crystal, space group, system, method, remark, result
NbAl3, I4/mmm, "Mo on Al's site, the lowest of the inequivalent sites, rich limits set by the pure elements or spontaneous vacancies, ignoring other compounds", r²SCAN, not checked against measurements, heat of solution of bulk molybdenum at the Nb-rich limit 1.45 eV; heat of solution of bulk molybdenum at the Al-rich limit 2.10 eV
B2 Zr1, P6/mmm, Mn_Zr defect, RPBE on r2SCAN geometries, not checked against measurements; may not be converged with the cell's size, "defect formation energy of dissolved Mn, chemical potentials fixed by bulk Mn and bulk Zr 3.17 eV"
Al2 Cu1, I4/mcm, "vanadium at the Al position, element-rich limits at μi = μi(pure element) or where a vacancy formation energy reaches zero, other compounds neglected", optB86b-vdW on r2SCAN geometries, not checked against measurements, heat of solution of bulk vanadium at the Cu-rich limit 0.53 eV; heat of solution of bulk vanadium at the Al-rich limit 0.77 eV
HfAl2O5 in the amorphous state, -, "one H2 molecule, most stable site in a single supercell, center 2.29 Å from the nearest unperturbed host atom, shortest guest–host distance d(H–O) = 2.01 Å", r2SCAN+rVV10, "not checked against measurements; a learned potential made the glass; for the intact gas, which may also react with the glass", "solution energy (relative to the free gas, negative if bound) 0.34 eV; zero-point energy correction to the solution energy 0.15 eV"
Al2 Au1, Fm-3m, "P trapped at a vacancy of Au, P uptake from PH3 with H2 evolution, at a site bordered by 8 Al, counting the cost of creating the vacancy by moving one Au to its elemental phase", PBEsol on rescaled r2SCAN geometries, not checked against measurements, solution energy without ZPE correction 1.00 eV; ΔE_sol (with r2SCAN ZPE correction) 0.81 eV
CaMgSi2O6 in the amorphous state, -, "one H2O molecule, most stable site in a single supercell, center 2.38 Å from the nearest unperturbed host atom, shortest guest–host distance d(H–O) = 1.68 Å", r2SCAN+rVV10, "not checked against measurements; a learned potential made the glass; bonds of the glass change; for the intact gas, which may also react with the glass", "solution energy (relative to the free gas, negative if bound) -1.33 eV; zero-point energy correction to the solution energy 0.11 eV"
C1 Ta2, P-3m1, Ga_Ta defect, RPBE on r2SCAN geometries, not checked against measurements, "defect formation energy of dissolved Ga, chemical potentials fixed by bulk Ga and bulk Ta 2.69 eV"
an extra Co atom in amorphous sp²-bonded BN, -, "charge 0, mean over cells' lowest sites", r²SCAN, not checked against measurements; the glass is a bond-switching model; the glass settled further in some cells; charge or spin leaves the guest in some cells; an electronic state is unsure, solution energy with respect to elemental bulk Co 1.58 eV; solution energy relative to a free cobalt atom -3.04 eV
Al1 Ru1, Pm-3m, "Br trapped at a vacancy of Al, Br adjacent to 8 Ru and 6 Al, including the cost of creating the vacancy, HBr as Br source with H2 as by-product, elemental reservoir for the removed Al", PBEsol on rescaled r2SCAN geometries, not checked against measurements, solution energy without ZPE correction 4.18 eV; ΔE_sol (with r2SCAN ZPE correction) 4.18 eV
Be atom inserted into amorphous TaC, -, "inserted into the largest voids, then relaxed, average over sites", PBEsol on r2SCAN geometries, not checked against measurements; a learned potential made the glass; the glass settled further at some sites, solution energy with respect to elemental bulk Be -0.79 eV
Ni1 Si2, Fm-3m, Cr_i defect, PBEsol on r2SCAN geometries, not checked against measurements, Cr defect formation energy (reference: elemental bulk Cr) -0.21 eV
an extra Mo atom in amorphous Ge2As3Se5, -, "charge 0, mean over cells' lowest sites", PBEsol on r2SCAN geometries, not checked against measurements; a learned potential made the glass; the guest binds to a flaw of the glass in some cells; this method may prefer other sites, solution energy with respect to elemental bulk Mo 0.17 eV; solution energy relative to a free molybdenum atom -6.95 eV
Co atom inserted into amorphous WO3, -, "net charge +2, Fermi energy at midgap, cell average over ground-state sites", DD-PBE0 on r2SCAN geometries, not checked against measurements; a learned potential made the glass; the glass settled further in some cells, solution energy relative to a free cobalt atom -7.82 eV
amorphous GeSe, -, "one H2 molecule, at one cell's lowest site, centred 2.36 Å from the nearest atom of the undisturbed glass, closest contact H to Se 2.84 Å", PBE0-D3(BJ) on r2SCAN+rVV10 geometries, not checked against measurements; a learned potential made the glass; bonds of the glass change, "solution energy (relative to the free gas, negative if bound) -0.03 eV"
Ni atom inserted into amorphous GeSe, -, "net charge +2, Fermi energy at midgap, cell average over ground-state sites", r²SCAN, not checked against measurements; a learned potential made the glass, solution energy with respect to elemental bulk Ni 0.13 eV; solution energy relative to a free nickel atom -4.46 eV
La atom inserted into amorphous Si4O5N2, -, "net charge +1, Fermi energy at midgap, cell average over ground-state sites", HSE06 on r2SCAN geometries, not checked against measurements; a learned potential made the glass, solution energy relative to a free lanthanum atom -6.63 eV
N1 Nb2, P-31m, "Ga_Nb defect, element-rich limits at μi = μi(pure element) or where a vacancy formation energy reaches zero, other compounds neglected", optB86b-vdW on r2SCAN geometries, not checked against measurements, heat of solution of bulk gallium at the Nb-rich limit 2.28 eV; heat of solution of bulk gallium at the N-rich limit 0.71 eV
Ru1 Si1, Pm-3m, "Co_Ru defect, element-rich limits at μi = μi(pure element) or where a vacancy formation energy reaches zero, other compounds neglected", optB86b-vdW on r2SCAN geometries, not checked against measurements; a structure wasn't relaxed in its final electronic state, heat of solution of bulk cobalt at the Ru-rich limit 0.26 eV; heat of solution of bulk cobalt at the Si-rich limit -0.34 eV
Hf atom inserted into amorphous Ta75Si25, -, "inserted into the largest voids, then relaxed, average over sites", RPBE on r2SCAN geometries, not checked against measurements; a learned potential made the glass, solution energy with respect to elemental bulk Hf 1.61 eV
Ir atom inserted into amorphous Zr2Al2O7, -, "net charge +1, Fermi energy at midgap, cell average over ground-state sites", DD-PBE0 on r2SCAN geometries, not checked against measurements; a learned potential made the glass, solution energy relative to a free iridium atom -3.93 eV
Pd2 Si1, P-62m, "Fe_Pd defect, most favorable crystallographically distinct site", optB86b-vdW on r2SCAN geometries, not checked against measurements, "defect formation energy of dissolved Fe, chemical potentials fixed by bulk Fe and bulk Pd 1.39 eV"
Si2 Ti1, Cmcm, Pt_i defect, RPBE on r2SCAN geometries, not checked against measurements, Pt defect formation energy (reference: elemental bulk Pt) 1.11 eV
N1 Ta1, P-6m2, Pd_N defect, PBEsol on r2SCAN geometries, not checked against measurements, solution energy of Pd relative to bulk Pd and N2 10.09 eV
C1 W1, P-6m2, "Os_C defect, element-rich limits at μi = μi(pure element) or where a vacancy formation energy reaches zero, other compounds neglected", PBEsol on r2SCAN geometries, not checked against measurements, heat of solution of bulk osmium at the W-rich limit 8.26 eV; heat of solution of bulk osmium at the C-rich limit 8.75 eV
Al1 Ni1, Pm-3m, "K_Al defect, element-rich limits at μi = μi(pure element) or where a vacancy formation energy reaches zero, other compounds neglected", RPBE on r2SCAN geometries, not checked against measurements, heat of solution of bulk potassium at the Ni-rich limit 4.78 eV; heat of solution of bulk potassium at the Al-rich limit 5.82 eV
an extra Ag atom in amorphous Si2N2O, -, "charge +1, Fermi level at mid-gap, mean over cells' lowest sites", r2SCAN+rVV10 on r2SCAN geometries, not checked against measurements; a learned potential made the glass; the guest binds to a flaw of the glass in some cells, solution energy with respect to elemental bulk Ag 1.51 eV; solution energy relative to a free silver atom -1.66 eV
MoSi2, I4/mmm, Sb on Si's site, RPBE on r2SCAN geometries, not checked against measurements; may not be converged with the cell's size, "defect formation energy of dissolved Sb, chemical potentials fixed by bulk Sb and bulk Si 2.24 eV"
Si1 Ti1, Pnma, "Br_i defect, lowest-energy site, Br referenced to HBr with H2 as by-product", r2SCAN+rVV10 on rescaled r2SCAN geometries, "not checked against measurements; the lowest interstitial has a host atom off its site, which may take a high barrier to reach; in the undisturbed crystal it would dissolve less, bind to vacancies more strongly and perhaps move faster; the small cell strains the interstitial, raising its energy", solution energy without ZPE correction 6.91 eV; ΔE_sol (with r2SCAN ZPE correction) 6.93 eV
Al3 Ni2, P-3m1, "I trapped at a vacancy of Al, lowest-energy Al site, I coordinated by 5 Ni and 6 Al, vacancy formation energy included, I from HI releasing H2, Al referenced to the pure element", PBEsol on rescaled r2SCAN geometries, not checked against measurements, solution energy without ZPE correction 2.85 eV; ΔE_sol (with r2SCAN ZPE correction) 2.87 eV
Zr atom inserted into amorphous Ta40W35Si25, -, "inserted into the largest voids, then relaxed, average over sites", r²SCAN, not checked against measurements; a learned potential made the glass; the glass settled further at some sites, solution energy with respect to elemental bulk Zr 1.36 eV
Ag, Fm-3m, Ti_Ag defect, optB86b-vdW on r2SCAN geometries, not checked against measurements, Ti defect formation energy (reference: elemental bulk Ti) 0.44 eV
Zn atom inserted into amorphous Si2N2O, -, "net charge +2, Fermi energy at midgap, cell average over ground-state sites", r2SCAN+rVV10 on r2SCAN geometries, not checked against measurements; a learned potential made the glass; the guest binds to a flaw of the glass in some cells, solution energy with respect to elemental bulk Zn 2.21 eV; solution energy relative to a free zinc atom 0.52 eV